Calculated properties

RPBE//rev-vdW-DF2 run on reaction ZrCl* + H* → Zr* + HCl* on Al-terminated D023-ZrAl3(110) (remark: this method puts whole depositions too far uphill) finished: ΔEr (each adsorbed species calculated separately) = 2.52 eV